First-principles data

At the vdW-DF3-opt1 level, SiTe<sub>2</sub> in Ibam, No. 72 shows a lowest ω<sub>opt</sub>(Γ) (< 0 if imaginary) of 48.26 1/cm.

According to DFT (PBEsol), lanthanum ruthenium bismuth oxide (LaRuBiO<sub>6</sub>) in P312, No. 149 has a lowest ω<sub>opt</sub>(Γ) (< 0 if imaginary) of 72.20 1/cm.

At the DFT (PBEsol) level, orthorhombic Cd<sub>2</sub>O<sub>4</sub>Sn (+1.5% uniaxial strain parallel to [001]) shows a lowest ω<sub>opt</sub>(Γ) (< 0 if imaginary) of 74.86 1/cm, a mean κ<sub>lat</sub> (T = 300 K) of 5.562 W/(m·K) and an average κ<sub>L</sub> at 300 K (isotopically pure) of 5.608 W/(m·K).

According to PET-OMAD-S+D3(BJ) (machine-learned potential), Al<sub>2</sub>Ga<sub>5</sub>P<sub>3</sub>Sb<sub>4</sub> in R3m, No. 160 (P = 3 GPa) has a lowest ω<sub>opt</sub>(Γ) (< 0 if imaginary) of 24.84 1/cm.

According to r2SCAN meta-GGA, TiPd<sub>4</sub> intermetallic in I4/m, No. 87 has a lowest ω<sub>opt</sub>(Γ) (< 0 if imaginary) of 115.7 1/cm.

According to HSE06 hybrid DFT, AuInSn intermetallic in Ima2, No. 46 has a lowest ω<sub>opt</sub>(Γ) (< 0 if imaginary) of 15.85 1/cm.

At the MACE-MPA-0 (machine-learned potential) level, As<sub>4</sub>CdGa<sub>2</sub>Ge in I-42m, No. 121 (same cell size and shape as CdGa<sub>2</sub>SnAs<sub>4</sub>) shows a lowest ω<sub>opt</sub>(Γ) (< 0 if imaginary) of 56.65 1/cm.

According to SevenNet-0+D3(BJ) (machine-learned potential), α-F<sub>2</sub>Kr (P = 8 GPa) has a lowest ω<sub>opt</sub>(Γ) (< 0 if imaginary) of 88.16 1/cm.

At the DFT (PBEsol) level, ordered Ba<sub>0.5</sub>Sr<sub>0.5</sub>SO<sub>4</sub> in R-3, No. 148 shows a lowest ω<sub>opt</sub>(Γ) (< 0 if imaginary) of 66.37 1/cm.

According to DFT-LDA, Sc2C in P-3m1 has a lowest ω<sub>opt</sub>(Γ) (< 0 if imaginary) of 214.9 1/cm.

At the r2SCAN meta-GGA level, ordered Mg<sub>0.25</sub>Cd<sub>0.75</sub>Se<sub>0.25</sub>Te<sub>0.75</sub> in R3m, No. 160 (+2.4% [11-20]/[0001] shear strain) shows a lowest ω<sub>opt</sub>(Γ) (< 0 if imaginary) of 24.08 1/cm.

According to DFT (PBEsol), TiW<sub>2</sub>Ru intermetallic in Immm, No. 71 has a lowest ω<sub>opt</sub>(Γ) (< 0 if imaginary) of 148.9 1/cm, an electron-phonon mass enhancement parameter λ of 0.376 and an electron mean free path at 300 K of 9.356 nm.